| Compound | Symmetry | System | Method | Remark | Average electron speed at the Fermi level [10⁵ m/s] |
|---|---|---|---|---|---|
| ScZnGaSi | Pmmm | on the lattice of ScZnGaAl | r2SCAN | doubtful | 6.565 |